formula	method	ρph(300 K) in the ab plane [μΩ cm]	c-axis ρe-ph at 300 K [μΩ cm]	electron-phonon coupling constant λ	electron MFP at 300 K [nm]	observed
AlB2-type YB₂	PBEsol	12.16	14.89	0.380	10.04	resistivity = 39 μΩ cm (AlB2 type, single crystal, in the basal plane), resistivity = 39 μΩ cm (298 K)